First-principles data

We ran B3LYP-D4/C-PCM with no outer waters on [Sb(C6H5O7)(OH)3]⁻(aq) (octahedral, singlet, ligand bound by 1 alcohol O and 2 carboxyl O, protonated at carboxyl O; ligand, in any protonation state: citrate) and found that its Sb–O bond length to the ligand's alcohol group is 2.000 Å, its shortest Sb–O(carboxyl) bond length is 2.093 Å, its greatest interatomic distance between antimony and a carboxyl oxygen bonded to it is 2.127 Å, its shortest Sb–O(hydroxide) distance is 1.975 Å and its d_max(Sb–OH) is 1.982 Å.